First-principles data

DFT-r2SCAN predicts that La3ScCo4Ge2Si2 (I4mm) has a volume per atom of 19.5 Å³ per atom.
HSEsol gives SrCo2N2 (I4/mcm) a volume per atom of 14.3 Å³ per atom.